DFT results

a slab model of the orthorhombic Pca21 ZrO2 (010) surface (free-standing, 6 cation layers) (top and bottom surfaces each losing 1 O per 27 Å² cell and gaining 2 Cl per O lost, polar direction c) was studied in HSE06 on r²SCAN+rVV10 geometries (remark: not checked against measurements; the bare film is only metastable), where its formation energy of the Cl-substituted slab from the clean slab and HCl with loss of H2O, per O replaced by 2 Cl (negative if favourable) equals -1.379 eV and its ionisation potential shift relative to the clean slab (measured from the bulk valence band maximum, averaged over the two faces) equals 1.28 eV. a free-standing (100) film of 8 cation layers cut from tetragonal (P42/nmc) Hf0.5Zr0.5O2 (indexed on a 3.6 × 3.6 × 5.2 Å cell, Hf and Zr in alternate planes, with 3 HF taken up on each face per 37 Å² cell) was studied in r²SCAN+rVV10 (remark: not checked against measurements; the bare film is only metastable; it may have no barrier to the lower form; only metastable), where its adsorption energy per HF relative to the bare film (negative if favorable) equals -2.089 eV.